DFT results

Crystal & Space group & System & Theory & Remark & Highest Γ-point phonon frequency [1/cm] \\
\hline
TiNH & F$\bar{4}$3m, No. 216 & - & SevenNet-0 (machine-learned potential) & without LO-TO splitting & 928 \\
Ag$_{2}$HgGeTe$_{4}$ & I$\bar{4}$2m, No. 121 & - & rev-vdW-DF2 & without LO-TO splitting & 201 \\
TiRh2Zn & P4/mmm & - & HSE06 & without LO-TO splitting & 305 \\
rubidium platinum selenide Rb$_{2}$PtSe$_{2}$ & Immm, No. 71 & under biaxial strain of +3.6% in the (100) plane & HSE06 & without LO-TO splitting & 216 \\
silver palladium germanide Ag$_{4}$Pd$_{4}$Ge & I4/mmm, No. 139 & - & HSE12s & without LO-TO splitting & 184 \\
Ba-Ni-Sn compound BaNiSn$_{3}$ & I4mm, No. 107 & under biaxial strain of -1% in the (001) plane & PET-OMAD-S (machine-learned potential) & without LO-TO splitting & 205 \\
ordered Mg$_{0.5}$Hg$_{0.25}$Zn$_{0.25}$Te & Pmm2, No. 25 & under biaxial strain of +1.6% in the (100) plane & r²SCAN+D3(BJ) & without LO-TO splitting & 263 \\
magnesium lanthanum niobium oxide Mg$_{2}$LaNbO$_{6}$ & R3, No. 146 & - & r2SCAN & without LO-TO splitting & 708 \\
sodium cadmium hydride Na$_{3}$CdH$_{5}$ & I4/mcm, No. 140 & - & MACE-MPA-0 (machine-learned potential) & without LO-TO splitting & 1531 \\
platinum gallium silicide PtGaSi & P4/nmm, No. 129 & - & PBEsol & without LO-TO splitting & 319 \\
Ta-Rh compound TaRh$_{2}$ & Cmmm, No. 65 & (001)-plane biaxial strain: +1.6%, cell clamped out of plane & r2SCAN & without LO-TO splitting & 222 \\
CdMg$_{2}$OTe$_{2}$ & C222, No. 21 & - & r2SCAN & without LO-TO splitting & 341 \\